Simulation summary

## AlSb/In0.6875Al0.3125P0.5Sb0.5, pseudomorphic on Al0.125Ga0.875Sb(001)
HSE06+SOC results
electron barrier from the first layer into the second: -0.539 eV
hole barrier from the first layer into the second: 0.116 eV
theoretical first layer's gap: 1.467 eV
theoretical second layer's gap: 1.044 eV

## tetragonal Y2BiO2 (001) deposited on tetragonal CoPt (001)
r2SCAN+rVV10 results
work of separation: 3.78 J/m²
shortest distance across: 3.10 Å
contact potential: -1.13 eV

## BaSi on Si(001), with segregated W
DFT (r2SCAN) results
interface energy: 0.89 J/m²

## MnW–a-ZrO2 interface
r2SCAN with HSE06 band edges results
remark: a learned potential made the glass; doubtful
hole barrier: 3.85 eV

## bilayer CuBiP2Se6 (group 148)
r2SCAN+rVV10 results
remark: this method failed a lab check: work of separation
work of separation: 0.265 J/m²

## hexagonal C (0001) deposited on tetragonal CaMoO4 (001)
r2SCAN+rVV10 results
shortest distance across: 2.98 Å
interface dipole: -0.14 eV

## P63mc BeO(11-20) on F-43m AlSb(110)
r2SCAN+rVV10 with HSE06 band edges results
valence offset (film less substrate): -4.59 eV
conduction offset (film less substrate): 3.45 eV

## Co substituting for Mo at the MoSi2(110)/Si(111) interface, 1.95×10¹⁴ per cm²
DFT (r2SCAN) results
remark: an idealized interface; this method failed its lab check
shift of the electron barrier (doped less clean): -0.24 eV

## hexagonal WN (10-10) deposited on trigonal La2O3 (0001)
r2SCAN+rVV10 results
remark: this method failed a lab check: work of separation
work of separation: 1.05 J/m²

## rutile IrO2 (101) deposited on triclinic HfZrO4 (110) [baddeleyite (110)]
r2SCAN+rVV10 results
shortest distance across: 2.01 Å
interface dipole: 1.08 eV

## C (001) (diamond type) with a La (001) overlayer
r2SCAN+rVV10 with HSE06 band edges results
electron barrier: 4.22 eV

## fcc Ag (110) deposited on monoclinic ZrS3 (001)
r2SCAN+rVV10 results
shortest distance across: 2.58 Å
interface dipole: -0.71 eV